DFT results

* bare Si(100), with buckled dimers (p(2×2)) versus methylated amorphous SiO2 (a model of SiOCH), with 2.8 Si-CH3 and 1.4 OH per nm², initial uptake of SiHCl3 with no inhibitor, precursor pressure of 10 Pa: transition-state theory on r2SCAN+rVV10 (no better than guessing on published processes) (remark: this method missed its lab check on sticking probabilities; first steps on ideal surfaces, not a film's selectivity; one patch of a glass that a learned potential made; the slab may have a lower form; this approach missed its lab check on selectivity; uptake on SiOCH may be too high) log10 of the ratio of the uptake rate on bare Si to that on SiOCH at 400 °C 5.5, log10 of the ratio of the uptake rate on bare Si to that on SiOCH at 500 °C 4.9, log10 of the ratio of the uptake rate on bare Si to that on SiOCH at 600 °C 4.2